Simulation summary

Compound & Space group & System & Functional & Remark & Static εr \\
\hline
Al6AsSb5 & Pmm2 & - & DFT (PBEsol) & doubtful & 13.2 \\
GeHfLiRh & F-43m & - & DFT (PBEsol) & - & 26.9 \\
AuBr3Rb4 & Cmmm & - & DFT (PBEsol) & - & 5.6 \\
ordered BeSe0.5Te0.5 & P-4m2 & - & DFT (r2SCAN) & - & 8.0 \\
Al5C3N & P63mc & +1% biaxial strain in the (0001) plane & DFT (r2SCAN) & - & 14.5 \\
BaSrAl4S4Se4 & C222 & at 4 GPa & DFT (PBEsol) & - & 8.7 \\
MgSc2HfO6 & R-3 & - & DFT (PBEsol) & - & 16.4 \\
Rb2AcYTe3S & Pm & - & DFT (PBEsol) & - & 13.9 \\
ordered HfSn0.5Si0.5O4 & I-4m2 & - & DFT (PBEsol) & - & 38.2 \\
Na2O6SnTe & R3 & under uniaxial strain of -1% in the [0001] direction & DFT (r2SCAN) & - & 7.3 \\
Na2CdI4 & Cmmm & - & DFT (r2SCAN) & - & 7.5 \\
F4La2Se2Sr & I4/mmm & - & DFT (r2SCAN) & - & 14.1 \\